{"compound": "Fe7Ni2", "space_group": "C2/m", "method": "r2SCAN", "heat of formation [eV/atom]": 0.0}
{"compound": "orthorhombic platinum silicide PtSi", "space_group": "No. 19", "method": "LDA", "shear modulus of elasticity [GPa]": 76, "Young modulus [GPa]": 200}
{"compound": "zinc-blende BeSe", "space_group": "F-43m", "method": "r2SCAN", "calculated E_gap [eV]": 3.1, "measured": "band gap = 4.3 eV (adamantine, 300 K)"}
{"compound": "orthorhombic Ba7SiN6", "space_group": "No. 60", "method": "a photodiode's simulation (drift-diffusion, with HSE06's gap and AMSET on r2SCAN's bands)", "photodiode 3 dB bandwidth [GHz]": 2.32, "bandwidth × quantum efficiency [GHz]": 2.32, "saturation photocurrent per unit area [A/cm²]": 309.8, "QE (λ = 355 nm) [%]": 100}